Compound	Case	Theory	Remark	Result
Ru(MeCp)2 adsorbed on Ru(0001) precovered with 7.5 CO per nm²	lateral cell area: 1.59 nm²	RPBE//rev-vdW-DF2	the same calculation in rev-vdW-DF2 missed its lab check on clean surfaces	adsorbate binding energy (negative = attractive) 1.68 eV; adsorption energy penalty vs. the clean surface (positive = weaker binding) 1.19 eV
CH3CH2CHCH2 adsorbed on Rh(100)	-	RPBE//rev-vdW-DF2	the same calculation in rev-vdW-DF2 missed its lab check	adsorbate binding energy (negative = attractive) -0.31 eV; ΔE<sub>form</sub> (ref. CH<sub>4</sub>(g) and H<sub>2</sub>(g)) 3.52 eV
acetylacetone (enol) adsorbed on bare WC(0001), ending in W	not dissociated, surface concentration 1.14E14 cm-2	rev-vdW-DF2	the same calculation in r2SCAN+rVV10 missed its lab check	electronic adsorption energy ΔE<sub>ads</sub>, exothermic negative -2.73 eV
BCl<sub>3</sub> adsorbed on AlN(10-10) carrying a single OH on every top-layer Al and a single H on every top-layer N	not dissociated, surface concentration 1.08E14 cm-2	ωB97M-V//r2SCAN+rVV10	not checked against measurements; the surface is metastable, as it has a lower form; a bond of the surface opens	electronic adsorption energy ΔE<sub>ads</sub>, exothermic negative -1.60 eV
SiHMe3 adsorbed on bare monoclinic HfO2(001)	not dissociated, surface concentration 0.95E14 cm-2	rev-vdW-DF2//r2SCAN+rVV10	not checked against measurements; the surface is metastable, as it has a lower form; at best metastable, as a reacted form is lower in r2SCAN+rVV10	electronic adsorption energy ΔE<sub>ads</sub>, exothermic negative -0.84 eV
CF4 adsorbed on a free monolayer of WSe2	coverage 0.66 per nm², intact	rev-vdW-DF2//r2SCAN+rVV10	not checked against measurements	electronic adsorption energy ΔE<sub>ads</sub>, exothermic negative -0.14 eV
RhCl(CO)2 adsorbed on Si-terminated MnP-type RhSi(011) (axes b < a < c) precovered with 7.6 I per nm²	1.58 nm² cell	RPBE//rev-vdW-DF2	the same calculation in rev-vdW-DF2 missed its lab check on clean surfaces	adsorbate binding energy (negative = attractive) -0.32 eV
AlH<sub>3</sub>(N(CH<sub>3</sub>)<sub>3</sub>) adsorbed on Ir(111) precovered with 6.8 Cl per nm²	lateral cell area: 1.03 nm²	r2SCAN+rVV10//rev-vdW-DF2	the same calculation in rev-vdW-DF2 missed its lab check on clean surfaces; an adsorbed state may be short-lived; it may split as it lands	adsorbate binding energy (negative = attractive) -5.48 eV
C<sub>2</sub>H<sub>6</sub> adsorption on fluorinated rutile-phase SnO<sub>2</sub>(110) (4.7 F_t and 4.7 F_br per nm²)	not dissociated, surface concentration 0.78E14 cm-2	HSE06-D3//r2SCAN+rVV10	not checked against measurements; depends on the slab's thickness	electronic adsorption energy ΔE<sub>ads</sub>, exothermic negative -0.24 eV
H<sub>2</sub> adsorbate on the Si-terminated (011) surface of IrSi (axis setting b < a < c) precovered with 7.6 Si atoms per nm²	lateral cell area: 1.57 nm²	rev-vdW-DF2	this method missed its lab check on clean surfaces	adsorbate binding energy (negative = attractive) -0.08 eV; adsorption energy penalty vs. the clean surface (positive = weaker binding) -0.02 eV
SiH(NMe2)3 adsorbed on a free monolayer of WS2	not dissociated, surface concentration 0.72E14 cm-2	rev-vdW-DF2//r2SCAN+rVV10	not checked against measurements	electronic adsorption energy ΔE<sub>ads</sub>, exothermic negative -0.58 eV
AlClI<sub>2</sub> adsorbate on Al/Cu-terminated θ-phase CuAl<sub>2</sub>(101)	-	RPBE//rev-vdW-DF2	the same calculation in rev-vdW-DF2 missed its lab check; some starts fell apart, so it may be short-lived	adsorbate binding energy (negative = attractive) -0.92 eV; E<sub>f</sub> (vs. Al(s), HCl(g), HI(g), H<sub>2</sub>(g)) -3.66 eV
MoCl<sub>4</sub> adsorbed on the Si-terminated Mo<sub>3</sub>Si(110) surface pre-covered by 5.9 I nm⁻²	lateral cell area: 1.35 nm²	r2SCAN+rVV10//rev-vdW-DF2	the same calculation in rev-vdW-DF2 missed its lab check on clean surfaces	adsorbate binding energy (negative = attractive) -0.44 eV
SiH3Cl adsorbed on Si-terminated tetragonal MoSi2(112) precovered with 3.6 (Cp) per nm²	lateral cell area: 1.65 nm²	RPBE//rev-vdW-DF2	the same calculation in rev-vdW-DF2 missed its lab check on clean surfaces; the search may have missed a lower arrangement of the layer	adsorbate binding energy (negative = attractive) 0.23 eV
Si<sub>3</sub>H<sub>8</sub> on Si-terminated C54 TiSi<sub>2</sub>(111) with 13.2 preadsorbed F atoms per nm²	lateral cell area: 1.36 nm²	r2SCAN+rVV10//rev-vdW-DF2	the same calculation in rev-vdW-DF2 missed its lab check on clean surfaces; the surface itself rearranges; the layer rearranges into a lower form than its reference; it may split as it lands; the layer has a lower arrangement that the search missed; the search may have missed a lower arrangement of the layer; may include a further rebuilding of the surface; the layer is metastable	adsorbate binding energy (negative = attractive) -0.43 eV
GeH4 adsorbed on 4H-SiC(0001), with one H on each top Si atom	coverage 1.02 per nm², intact	r2SCAN+rVV10	not checked against measurements	electronic adsorption energy ΔE<sub>ads</sub>, exothermic negative -0.13 eV